Computed values

In the lab, HfO2 (phase not stated) shows a band gap of 6.0 eV (gate oxide). We ran DFT (LDA) on HfO2 (P42/nmc, no. 137) and found that its computed bandgap energy is 4.58 eV.

We ran DFT-PBE on FePtAuNi (Pmmm) (at 2 GPa) and found that its electronic density of states near the Fermi level (within about 0.4 eV) is 0.977 states/eV per atom and its maximum atom-resolved spin moment is 3.183 μB.